First-principles data

[r2SCAN+rVV10 + transition-state theory with a kT/h prefactor] a Si dangling bond (backed by two Si and one Ge) near the interface of SiO2 on Si0.75Ge0.25(110) strained to Si, 0.8 Å into the Si0.75Ge0.25 from interface 2, total charge 0, reaction: Si• + H2O → Si-OH + H (remark: one path at one site in one model; the bonds that change differ from those named; the released atom ends up bonded, not free; not checked against measurements): log10 of the zero-point-corrected reverse rate per second (at 125 °C) = 8.2, log10 of the zero-point-corrected reverse rate per second (at 400 °C) = 10.4
[HSE06 + transition-state theory with a kT/h prefactor] near-interface V_O at Si(001)/SiO2, interface model 3, 0.9 Å into the Si from interface 1, total charge 0, reaction: Si-Si + H2O → Si-OH + H-Si (remark: one path at one site in one model; the bonds that change differ from those named; not checked against measurements): log10 of the zero-point-corrected reverse rate per second (at 125 °C) = -5.4, log10 of the zero-point-corrected reverse rate per second (at 400 °C) = 2.3